trigonal TaNbSeSTe2 (P3m1), under an applied pressure of 2 GPa by LDA => density of states within about 0.4 eV of the Fermi energy 0.756 states/eV per atom
hexagonal TaFe6Si6 (P6/mmm) by PW91 (remark: not the ground state) => density of states within about 0.4 eV of the Fermi energy 0.841 states/eV per atom, spin polarisation of the electronic states near the Fermi level -42.23 %, maximum local spin moment 1.287 Bohr magnetons
monoclinic PdTeSe (P2_1/c), under uniaxial strain of +0.8% in the [001] direction by PBE => density of states within about 0.4 eV of the Fermi energy 0.570 states/eV per atom, ΔE vs. the undeformed cell 0.120 meV per atom, σ (uniaxial, tension positive) 0.243 GPa
orthorhombic Pt3B (Pnma) by SCAN => density of states within about 0.4 eV of the Fermi energy 0.486 states/eV per atom
orthorhombic HfZrV2Si2Ge2 (Pmm2) by PBE => density of states within about 0.4 eV of the Fermi energy 0.784 states/eV per atom
orthorhombic gallium(III) antimonide (Pmmn), at the lattice parameters of AlSb by LDA => density of states within about 0.4 eV of the Fermi energy 0.480 states/eV per atom
Ru5Rh (P-3m1), -2.4% biaxial strain in the (0001) plane by r2SCAN+rVV10 => density of states within about 0.4 eV of the Fermi energy 0.839 states/eV per atom, ΔE vs. the undeformed cell 36.06 meV per atom, average of the two in-plane principal stresses (tension taken as positive) -18.75 GPa
tetragonal Ir5Sn7 (I4mm), +3% uniaxial deformation along [001], cell otherwise fixed by PBE (remark: doubtful) => density of states within about 0.4 eV of the Fermi energy 0.383 states/eV per atom
orthorhombic elemental tin (Cmcm) by PBEsol => density of states within about 0.4 eV of the Fermi energy 0.092 states/eV per atom
W5GeSi2 (Ima2), +2.4% biaxial strain in the (100) plane by PBEsol (remark: doubtful: the average over energy may be far from the value at the Fermi level itself, and can even change the other way) => density of states within about 0.4 eV of the Fermi energy 0.564 states/eV per atom
trigonal Si2CGe (P3m1), under an applied pressure of 4 GPa by GFN1-xTB (tight binding) => density of states within about 0.4 eV of the Fermi energy 0.280 states/eV per atom
hexagonal TaNbC2 (P-6) by r2SCAN => density of states within about 0.4 eV of the Fermi energy 0.459 states/eV per atom
monoclinic WTiRu2O8 (P2/m) by LAK => density of states within about 0.4 eV of the Fermi energy 0.481 states/eV per atom
hexagonal SnFe3Ge2 (P-6m2), non-spin-polarized by PBE (remark: doubtful) => density of states within about 0.4 eV of the Fermi energy 1.674 states/eV per atom
Pd8In2Se (P4/mmm), +2.25% shear strain between [100] and [001] by optB88-vdW => density of states within about 0.4 eV of the Fermi energy 0.346 states/eV per atom
orthorhombic WIrO4 (Pmmm), under uniaxial strain of +1% in the [100] direction by PBE => density of states within about 0.4 eV of the Fermi energy 0.483 states/eV per atom
monoclinic HfTi7Si7Ge (Pm), +1.5% isotropic strain within the (001) plane by PBEsol => density of states within about 0.4 eV of the Fermi energy 0.408 states/eV per atom, ΔE vs. the undeformed cell 6.437 meV per atom, average of the two in-plane principal stresses (tension taken as positive) 4.595 GPa
trigonal CsW3Cl9 (P-3), +1.6% biaxial strain in (0001), no Poisson relaxation by optB88-vdW (remark: doubtful: the average over energy may be far from the value at the Fermi level itself, and can even change the other way) => density of states within about 0.4 eV of the Fermi energy 0.395 states/eV per atom
orthorhombic Ta6ZrC7 (Immm) by r2SCAN => density of states within about 0.4 eV of the Fermi energy 0.291 states/eV per atom
tetragonal MnNi2Sb (P4/mmm), P4/mmm ordering, 33% unlike pairs by LDA => density of states within about 0.4 eV of the Fermi energy 0.672 states/eV per atom, spin polarisation of the electronic states near the Fermi level 7.26 %, maximum local spin moment 3.137 Bohr magnetons, ΔE relative to the Fm-3m configuration 129.7 meV per atom
trigonal Ni4Cu3Sn7 (P3m1) by PBE => density of states within about 0.4 eV of the Fermi energy 0.741 states/eV per atom, spin polarisation of the electronic states near the Fermi level -7.94 %, maximum local spin moment 0.162 Bohr magnetons
monoclinic Ru2CoNiSi8 (Cm), +2% uniaxial deformation along [010], cell otherwise fixed by PBE => density of states within about 0.4 eV of the Fermi energy 0.328 states/eV per atom
orthorhombic NbBi2O6 (Pbca), under an applied pressure of 5 GPa by r2SCAN => density of states within about 0.4 eV of the Fermi energy 0.380 states/eV per atom
tetragonal elemental iron (I4/mmm), under uniaxial strain of +0.8% in the [100] direction by PBEsol => density of states within about 0.4 eV of the Fermi energy 1.345 states/eV per atom, maximum local spin moment 1.569 Bohr magnetons [expt.: unstrained Fe (γ (fcc), Fm-3m): ordered moment 0.7 μB (for Fe, approximate, metastable γ-Fe at low temperature)]
HfWSe4 (Pc) by PBEsol => density of states within about 0.4 eV of the Fermi energy 0.502 states/eV per atom
WTa3O8 (Cmmm) by revPBE => density of states within about 0.4 eV of the Fermi energy 0.441 states/eV per atom
orthorhombic Ti2NbTaSi8 (Pmm2) by PBE => density of states within about 0.4 eV of the Fermi energy 0.380 states/eV per atom
trigonal TaSiCSn (P3m1) by PBE => density of states within about 0.4 eV of the Fermi energy 0.669 states/eV per atom
monoclinic In3Cu5O4 (C2/m) by vdW-DF-cx => density of states within about 0.4 eV of the Fermi energy 0.259 states/eV per atom
ZrTa2C3 (Immm) by SCAN => density of states within about 0.4 eV of the Fermi energy 0.272 states/eV per atom
monoclinic HfZr4TiN6 (Cm), -3.6% isotropic strain within the (100) plane by PBEsol => density of states within about 0.4 eV of the Fermi energy 0.289 states/eV per atom
hexagonal Co6ZrSiGe5 (P6mm) by WC => density of states within about 0.4 eV of the Fermi energy 0.693 states/eV per atom